an adlayer of atomic N on Rh(100), 1.16 nm² cell
functional: optB88-vdW//rev-vdW-DF2
average formation energy per adsorbed species at 0.9 per square nanometre, relative to N2 in the gas phase: -0.50 eV
average formation energy per adsorbed species at 3.4 per square nanometre, relative to N2 in the gas phase: -0.50 eV
average formation energy per adsorbed species at 5.2 per square nanometre, relative to N2 in the gas phase: -0.47 eV
average formation energy per adsorbed species at 6.9 per square nanometre, relative to N2 in the gas phase: -0.47 eV
average formation energy per adsorbed species at 7.7 per square nanometre, relative to N2 in the gas phase: -0.31 eV

acac-covered Al-terminated Ni2Al3(10-11) surface, 1.21 nm² cell, acac: acetylacetonate
functional: optB88-vdW//rev-vdW-DF2
remark: not checked against measurements
average formation energy per adsorbate at a coverage of 0.8 nm⁻², relative to gas-phase CH4, H2O and H2: 1.80 eV
average formation energy per adsorbate at a coverage of 1.7 nm⁻², relative to gas-phase CH4, H2O and H2: 1.76 eV
average formation energy per adsorbate at a coverage of 2.5 nm⁻², relative to gas-phase CH4, H2O and H2: 1.84 eV
average formation energy per adsorbate at a coverage of 3.3 nm⁻², relative to gas-phase CH4, H2O and H2: 2.23 eV